Simulation summary

Calculations on Mn on Zn's site in ZnInGaO4 (R3m) (ordered model, charge +3, 2 unpaired electrons) with r2SCAN yield a Mn–O distance to the 3 nearest O neighbors of 1.73 Å, a Mn–O stretching force constant for the 3 nearest O neighbors of 20.2 eV/Å², a d(Mn–O) for the 4th nearest O atom of 1.78 Å, a Mn–O stretching force constant for the 4th nearest O atom of 12.4 eV/Å², a d(Mn–O) for the 5th nearest O atom of 2.27 Å and a Mn–O stretching force constant for the 5th nearest O atom of -2.4 eV/Å².

With B3LYP-D4/C-PCM with 12 explicit outer waters, we obtain for [Mg(C₆H₅O₂)(H₂O)₄]+ in aqueous media (octahedral, singlet, ligand bound by 1 phenolic O and 1 phenolic OH, protonated at coordinated phenolic O; ligand, in any protonation state: catecholate) a d_mean(Mg–O_phenolic) of 2.057 Å, a mean bond length from Mg to the ligand's phenolic OH of 2.109 Å, a mean Mg–O(aqua) distance of 2.106 Å, a hydrogen-bond number N_HB (donor: solute, acceptor: outer waters) of 9 and a no. of H-bonds accepted from outer H₂O of 5.

Calculations on F out-diffusion at the Rh(100) surface (1.7 fluorine atoms per square nanometre, from its most stable site 2.15 to 4.3 Å down to its most stable site on the surface) with RPBE on rescaled rev-vdW-DF2 geometries (remark: not checked against measurements; the saddle leads to a state with a displaced host atom) yield an energy barrier for the entire pathway, neglecting zero-point vibrational energy of 0.01 eV.

With HSE06 on r²SCAN geometries, we obtain for an O atom (bonded to 3 Ga and 1 Zn; 2.67 Å from the defect) at interstitial H (charge +1; as a hydroxyl; nearest metals Ga at 2.3 Å, Ga at 2.4 Å, Zn at 2.5 Å, Zn at 2.9 Å and Ga at 3.1 Å) in amorphous In-Ga-Zn oxide (In:Ga:Zn = 1:3:2) (remark: such values missed their lab check; a learned potential made the glass; includes a lasting rearrangement of the glass) a C_Q(¹⁷O) of 2.67 MHz.

With RPBE on rescaled rev-vdW-DF2 geometries, we obtain for a single Zr dopant replacing a host atom 3.9 Å under the Pd(100) surface (remark: the same calculation in rev-vdW-DF2 missed its lab check on pure metals) a substitutional energy of Zr at the Pd site (μ_Zr and μ_Pd from the pure solids) of -3.84 eV.

With PBEsol on r²SCAN geometries, we obtain for Li migration by the vacancy mechanism in ZrC (Fm-3m) (on Zr's site, paired with a vacancy of Zr) (remark: the same calculation in r2SCAN missed its lab check) an activation energy of diffusion at a fixed vacancy concentration of 2.00 eV.

With ωB97M-V/C-PCM//B3LYP-D4, we obtain for the H₂O₂-induced oxidation in water of the Al–N linkage in an Al(OH)₂(H₂O)–NH₂ cluster representing AlN (3 additional explicit water molecules, 1 M etchant, stepwise oxidation) (remark: this method missed its lab check; probably too high, as this functional overestimates saddles with a long O-O bond; the metal has fewer neighbors than in many solids, so may react far more easily than its film; the metal may hold too few waters; ωB97M-V's barriers on metals are below measured ones) an activation free energy at 25 °C (largest rise from the reactants or any earlier minimum) of 140.2 kJ mol⁻¹ and a lg(k/s⁻¹) per bond from Eyring theory at 25 °C and c(etchant) = 1 mol/L of -11.8.

With LC-ωPBE-D3(BJ)/SMD//B3LYP-D4, we obtain for the aqueous cleavage of the Si-O bond of Si(OH)3-OH by water (helped by ethylenediamine) (3 further explicit waters, etchant at 1 mol/L, associative path) (remark: this method missed its lab check) a Gibbs free energy of the reactant complex relative to the separated reactants at 25 °C of -0.3 kJ mol⁻¹, a ΔG_TS1 referenced to the separate reactants (Si–O bond making and H transfer, T = 25 °C) of 51.0 kJ mol⁻¹, a ΔG_IM relative to the sum of the isolated reactants (adduct intermediate, T = 25 °C) of 32.4 kJ mol⁻¹, a ΔG(TS2, Si–O cleavage + 2 H transfers) vs. separated reactants at 25 °C of 51.8 kJ mol⁻¹ and a relative Gibbs energy of the post-reaction complex (25 °C, separated reactants as zero) of -1.3 kJ mol⁻¹.